Calculated properties

Formula, System, Theory, Remark, Result
reaction AlH3(N(CH3)3)* → AlH2(N(CH3)3)* + H* on Rh(111) precovered with 2.5 Me-amd per nm², "1.57 nm² cell, Me-amd: N,N'-dimethylacetamidinate", harmonic transition-state theory on optB88-vdW//rev-vdW-DF2, "the same calculation in rev-vdW-DF2 missed its lab check on clean surfaces' barriers; it may split as it lands; may be too fast, as any rise to the separated fragments isn't counted", log10 of the forward rate constant in s⁻¹ (200 °C) 12.0; log10 of the forward rate constant in s⁻¹ (300 °C) 12.2; log10 of the forward rate constant in s⁻¹ (400 °C) 12.3
"slab model of the monoclinic Hf₀.₅Zr₀.₅O₂ (110) surface (P21/c, free-standing, 8 cation layers)", "1 additional O incorporated as peroxide at each surface, cell area 38 Å², Hf and Zr on alternating atomic planes", r2SCAN+rVV10, not checked against measurements, spacing between cation layers 1 and 2 (counted from the face with the higher vacuum level) 1.234 Å; spacing between cation layers 2 and 3 (counted from the face with the higher vacuum level) 2.266 Å; spacing between cation layers 3 and 4 (counted from the face with the higher vacuum level) 1.445 Å; spacing between cation layers 4 and 5 (counted from the face with the higher vacuum level) 2.165 Å; spacing between cation layers 5 and 6 (counted from the face with the higher vacuum level) 1.445 Å; spacing between cation layers 6 and 7 (counted from the face with the higher vacuum level) 2.262 Å
"hydroxylated wurtzite ZnO(0001), with 5.6 bridging OH per nm²", "C atom (in C2H5O; bonded to 2 H, O and C) of the adsorbed product of the step OH* + EtOH → OEt* + H2O, coverage 0.92 per nm²", r2SCAN on r2SCAN+rVV10 geometries, the slab has an unscreened polarization field; the product may have lower forms, "Bader charge of C (ground state) 0.58 e; Bader charge of C (with the core hole, counting its charge) -0.53 e; adsorbate's gain of Bader electrons with the core hole (which overstates the charge transfer) 0.18"
pristine Mo(110), "C atom (bonded to O and Cr; one of 3 alike) of intact adsorbed Cr(CO)6, 0.89 nm⁻² coverage", r2SCAN on r2SCAN+rVV10 geometries, -, "Bader charge of C (ground state) 0.96 e; Bader charge of C (with the core hole, counting its charge) 0.32 e; adsorbate's gain of Bader electrons with the core hole (which overstates the charge transfer) 0.93"
layered hexagonal (held flat) Zn0.67Mg0.33O with Sc on 8.33% of the cation sites and compensating vacancies on 4.17% of the cation sites, "stress-free, one quasi-random Zn26Mg16Sc4O48 cell", r2SCAN+rVV10, not checked against measurements, lattice constant a 3.454 Å; lattice constant c 4.351 Å
bare MgO (100) substrate, "F atom (bonded to C, and to Mg of the surface) of intact adsorbed hexafluoroacetylacetone (enol), 0.71 nm⁻² coverage", r2SCAN ΔSCF on r2SCAN+rVV10 geometries, "not checked against measurements; at best metastable, as a reacted form is lower; a bond of the surface opens", "core-level F 1s binding-energy shift (relative to F bonded to C in gaseous Hhfac, 1.32 Å from its heavy neighbour) -1.56 eV; initial-state part of the F 1s shift (relative to F bonded to C in gaseous Hhfac, 1.32 Å from its heavy neighbour) -0.40 eV; final-state (screening) part of the F 1s shift (relative to F bonded to C in gaseous Hhfac, 1.32 Å from its heavy neighbour) -1.16 eV"
WSi₂ (tungsten silicide), "crystal surface cut parallel to the (4 3 1̄) plane, C11b structure, unreconstructed, vicinal to (110), second lowest-energy step-edge termination in PBEsol at chemical potentials midway between the elemental limits, least-coordinated atom Si (5 neighbours), 1 excess Si atom per period relative to bulk and terraces", PBEsol, not checked against measurements, work function 4.66 eV
H interstitial in an amorphous In-Si mixed oxide (In:Si = 14:1 by moles of metal), "152-atom supercell, sample 2", HSE06, "a learned potential made the glass; the activation energy is too high, to judge by measurements on In-Ga-Zn oxides", long-range migration barrier from the deepest site (charge +1) 1.27 eV
4H-carborundum, "Rhᵢ center, 4H polytype, charge 0, spin 1/2, about C1 symmetry, nucleus: Si with 3 C at 1.84 to 1.99 Å and 1 Rh at 2.14 Å, 2.66 Å from the atom with the most spin", HSE06, -, net spin on the atom (in its Voronoi cell) 0.022 electrons; net s spin on the atom (in its PAW sphere) 0.002 electrons; net p spin on the atom (in its PAW sphere) 0.007 electrons; net d spin on the atom (in its PAW sphere) -0.001 electrons
Ir(111) surface with a 1/4 ML (2×2) oxygen overlayer in fcc hollow sites, "surface Ir atom (bonded to 9 Ir, and to Cl of the adsorbate; 1.2 Å below the adsorbate-free surface's top heavy atom) beside intact adsorbed MoOCl4, 0.98 nm⁻² coverage", r2SCAN on r2SCAN+rVV10 geometries, "at best metastable, as a reacted form is lower", "Bader charge of Ir (ground state) 0.10 e; Bader charge of Ir (with the core hole, counting its charge) -0.07 e"
otherwise H-covered Si(110), "band of the rock of AsH2 bonded to Ge (mixed with the wag of AsH2 bonded to Ge; one mode per cell) at the reacting site after the step AsH3(g) → AsH2* + H* (at two bonded surface atoms (bare Ge and bare Ge)), 1.3 nm² cell", rev-vdW-DF2, the product may have lower forms, harmonic wavenumber 593 cm-1
GaAs (gallium monoarsenide), "Wᵢ center, charge +3, spin 3/2, about Td symmetry, nucleus: Ga with 4 As at 2.37 to 2.53 Å and 1 W at 2.69 Å, 2.69 Å from the atom with the most spin, mean of 4 alike", HSE06, the isotropic part lacks core polarization, isotropic ⁶⁹Ga hyperfine coupling a -44.9 MHz; axial ⁶⁹Ga hyperfine coupling b (A∥ = a + 2b) -0.26 MHz